Computed values

rubidium hydroxide (space group No. 36) was studied in DFT (r2SCAN) (remark: signs depend on the cell's orientation), where its piezoelectric strain coefficient d15 equals -4.8 pC/N, its piezoelectric strain coefficient d24 equals -2.6 pC/N, its piezoelectric strain coefficient d31 equals 2.4 pC/N, its piezoelectric strain coefficient d32 equals 8.1 pC/N and its piezoelectric strain coefficient d33 equals -7.5 pC/N.